Calculated properties

CaTiAsBr [Pmm2], on the lattice of CaTiAsI | PBE | average Fermi velocity: 2.037 10⁵ m/s | max. atomic spin moment m$_s$: 1.399 μ_B
TiN [P63/mmc] | LDA (remark: doubtful) | average Fermi velocity: 3.839 10⁵ m/s